With DFT-HSE06, we obtain for Ti3Pt4Sb4 [P-43m] a computed bandgap energy of 1.30 eV.
With DFT-PBE, we obtain for CaIr$_2$P$_2$ [P3$_2$21] a ρ$_{calc}$ of 8.90 g/cc, a formation energy ΔE$_{cp}$ relative to the most competing phases of -19 meV/atom and a cohesive energy of the solid of 5.61 eV per atom.
Calculations on CsTbZnSe$_3$ [Cmcm] with GW (G0W0@r2SCAN) (remark: 4f levels left out) yield a computed bandgap energy of 3.78 eV.
With r2SCANh, we obtain for Li$_4$Ba$_3$Ge$_2$N$_6$ [C2/m] a mean atomic volume of 14.1 Å3/atom.
With DFT-PBE, we obtain for Li$_2$AuIn [F$\bar{4}$3m] a ρ$_{calc}$ of 7.73 g/cc, a formation energy ΔE$_{cp}$ relative to the most competing phases of -65 meV/atom, a cohesive energy of the solid of 2.63 eV per atom and a Fermi-level density of states of 0.31 per eV per atom.
Calculations on vanadium(III) oxybromide (VOBr) [R$\bar{3}$m] with r2SCAN+rVV10 yield a computed smallest direct bandgap minus fundamental bandgap of an isolated layer of 0.14 eV, a monolayer ionization potential of 5.51 eV, a vacuum level difference across the freestanding monolayer of 0.00 eV, a computed bandgap difference ΔE$_g$ (isolated layer minus bulk crystal) of 0.05 eV and a net magnetic moment per unit area of a freestanding monolayer of 39.3 μB per nm².
With r2SCAN0, we obtain for BaCl2 [P-62m] a formation energy from the elements of -3.01 eV per atom. Experimentally, BaCl2 (α, Pnma) has a formation enthalpy of -858.6 kJ/mol (298.15 K, solution calorimetry).
With HSEsol, we obtain for NaAgSiS$_3$ [Cc] a formation energy from the elements of -0.78 eV per atom.
Calculations on BaMn$_5$O$_6$ [C2] with r2SCAN+U yield a ρ$_{calc}$ of 4.82 g/cc and a formation energy ΔE$_{cp}$ relative to the most competing phases of 80 meV/atom.
Calculations on monoclinic LiFeBO3 [C2/c] with r2SCAN+U yield a ρ$_{calc}$ of 3.43 g/cc and a formation energy ΔE$_{cp}$ relative to the most competing phases of 3 meV/atom.
Calculations on NaVF3 [Pnma] with DFT-r2SCAN yield a magnetic moment per atom of 0.00 Bohr magnetons per atom.
With DFT-PBEsol, we obtain for CoNi$_{14}$In$_7$ [Amm2] a mean atomic volume of 13.6 Å3/atom.